Calculated properties

r2SCAN+D4 run on K₂Li₃Br₅ (potassium lithium bromide) in No. 12, (010)-oriented surface, 6.3 Å thick layer finished: electron affinity = 1.43 eV
mTASK run on Ca₅Ge₃O₁₁ in No. 2, P_O center (site 4 of 11), substituted fraction x = 1/22 finished: M_tot per cell = 1 Bohr magnetons, maximum spin magnetic moment on a single atom = 0.400 Bohr magnetons